compound  space group  system  theory  remark  result
A15 Ti3Pt  -  cobalt replacing platinum (CoPt), sublattice concentration 1/8  r2SCAN  -  substitutional energy 2.58 eV
Sc3Ag3Te4Se2  C2/m  -  SCAN+rVV10  -  mean atomic volume 24.4 Å3/atom
Ga2AlBAs4  Cm  -  HISS  -  computed E_gap 1.51 eV
iron indium selenide (FeIn2Se4)  I-4  bismuth replacing iron (BiFe), sublattice concentration 1/5  BEEF-vdW  doubtful: it includes the strain energy of another functional's geometry  substitutional energy 0.18 eV
Sn2Nb2O7  C2/m  gallium replacing tin (GaSn), 25% Ga substitution  revPBE0  doubtful: differences from other cells or methods may come from unequal k-meshes, smearings or other settings  largest on-site spin moment 0.425 Bohr magnetons
RbBeI3 (001)  C2/m  18.0-Å-thick slab  MS1  -  ionization energy 5.98 eV
Fe3CoSi4  R3  neutral antisite silicon on the cobalt sublattice (SiCo), 32 atoms per supercell  PBEsol  -  greatest distance moved by any host atom 0.151 angstrom
Ti2VAu  P42/mmc  neutral Ti vacancy, 32-atom cell  PBEsol  -  electronic density of states near the Fermi level (within about 0.4 eV) 1.119 states/eV per atom; near-EF spin polarization 0.65 %; cell spin magnetic moment 0.924 Bohr magnetons; largest on-site spin moment 0.311 Bohr magnetons
Au2Sn3  R-3c  -  HISS  -  electronic density of states near the Fermi level (within about 0.2 eV) 0.350 states/eV per atom
TaW2Mo  P4/mmm  scandium replacing tantalum (ScTa), sublattice concentration 1/8  r2SCAN  -  a-axis length 3.190 angstrom; length of lattice vector c 6.414 angstrom; average distance from the dopant site to its 8 nearest neighbors 2.822 angstrom; relative change in volume per atom 0.276 %
CoAgAl2  P-3m1  (10-10) surface, 9.8 Å film  r2SCAN  -  nearest-neighbor distance averaged over all atoms 2.477 angstrom; extent of the slab's atomic coordinates along the surface normal 7.928 angstrom; closest atom–atom distance 2.364 angstrom
SrLaTeSe  R3m  -  r2SCAN  -  mean atomic volume 32.4 Å3/atom
Mg2GeSiO6 (010)  P2_1/c  5.0-Å-thick slab  HSE06  -  E_surf 1.19 J/m2
Zr2Rh3Si  R-3m  neutral nitrogen in an interstitial position (N_i), 24 atoms per supercell  HISS  -  electronic density of states near the Fermi level (within about 0.4 eV) 0.352 states/eV per atom
InAl2NP2 (100)  Imm2  5.6-Å-thick slab  SG4  -  computed lowest direct band-gap energy E_dir 1.038 eV
Pd10CdNi  C2/m  -  LDA  -  magnetic moment per atom 0.22 μB per atom
In4P3As  Pm  Fe substituting for In (site 1 of 8), 1 in 16  HSE06  doubtful  computed widest gap in the density of states around EF 0.730 eV
Ta5W3  P4/mmm  Pb substituting for Ta (site 3 of 3), 1 in 20  LDA  doubtful: it includes the strain energy of another functional's geometry  substitutional energy 2.46 eV
AlGaS3  Cc  -  SevenNet-0 (machine-learned potential)  -  mean atomic volume 25.2 Å3/atom
wolframite-type magnesium molybdate  -  gold replacing magnesium (AuMg), sublattice concentration 1/4  r2SCAN  -  substitutional energy 7.97 eV
cesium hexafluoroiodate(V) (CsIF6)  R-3  -  HISS  doubtful  mh* (harmonic average over directions) 4.242 mₑ
ZnPbTi4N2  P-6m2  neutral nitrogen vacancy (VN), 32 atoms per supercell, pure elements as reference  BEEF-vdW  doubtful: it includes the strain energy of another functional's geometry  E_f 4.05 eV
CmCl3  P6_3/m  -  BLYP+U  -  largest on-site spin moment 6.863 Bohr magnetons
In5As2Sb3  Cm  neutral hydrogen in an interstitial position (H_i), 30 atoms per supercell, pure elements as reference  PBEsol+D3(BJ)  doubtful: it includes the strain energy of another functional's geometry  E_f 0.94 eV
AgMnInTe3  P1  -  LDA  -  largest on-site spin moment 4.585 Bohr magnetons
AgCu2PSe4 (100)  I-42m  11.4-Å-thick slab  LDA  -  conduction band minimum below the vacuum level 4.50 eV
GaAlSeS  P3m1  ultrathin sheet, 2-layer slab  r2SCAN  doubtful  ionization energy 5.14 eV
MgCd2O3  Cc  (010) surface, 15.6 Å film  HISS  -  computed lowest direct band-gap energy E_dir 3.013 eV
RuNi4Al5  P4/m  (101) surface, 10.7 Å film  HSE06  -  computed E_gap 0.00 eV
Y2I3  C2/m  titanium replacing yttrium (TiY) (9-fold site), sublattice concentration 1/12  HSE06+D3(BJ)  -  computed widest gap in the density of states around EF 0.884 eV; computed HOMO-LUMO gap 0.884 eV; cell spin magnetic moment 1 Bohr magnetons; largest on-site spin moment 1.678 Bohr magnetons
WCo5  Pm  -  r2SCAN  -  a-axis length 2.566 angstrom; cell parameter along the b axis 4.110 angstrom; length of lattice vector c 6.685 angstrom; theoretical density 11.48 g/cc; nearest-neighbor distance averaged over all atoms 2.446 angstrom; W–neighbour distance averaged over the 12 closest atoms 2.576 angstrom
Hf5TiC2N4  C2/m  -  PET-OMAD-S (machine-learned potential)  -  E_form -1.67 eV per atom